Computed values

VO2 [Pca21] / GGA-PBEsol / width W of the frontier d bands: 2.19 eV / strongest hopping in the frontier d bands: 0.329 eV / spread of the frontier d orbitals' levels: 0.47 eV
CsVCl3 [P6_3/mmc, No. 194], bands: r2scan / r²SCAN / width W of the frontier d bands: 3.43 eV / strongest hopping in the frontier d bands: 0.586 eV / spread of the frontier d orbitals' levels: 1.68 eV